At the ωB97M-V//ωB97X-D3(BJ) level, BCl3 + CH3CH(CH3)OH → BCl2OCH(CH3)2 + HCl (gas-phase protonolysis) shows a Eckart tunneling factor at the highest transition state (100 °C) of 1.9, a Eckart tunneling factor at the highest transition state (200 °C) of 1.5, a Eckart tunneling factor at the highest transition state (300 °C) of 1.3 and a Eckart tunneling factor at the highest transition state (400 °C) of 1.2.
At the ωB97M-V//ωB97X-D3(BJ) level, the gas-phase ligand-exchange reaction PtCl2(CO)2 + AlI3 → PtClI(CO)2 + AlClI2 shows a Eckart tunneling factor at the highest transition state (100 °C) of 1, a Eckart tunneling factor at the highest transition state (200 °C) of 1, a Eckart tunneling factor at the highest transition state (300 °C) of 1 and a Eckart tunneling factor at the highest transition state (400 °C) of 1.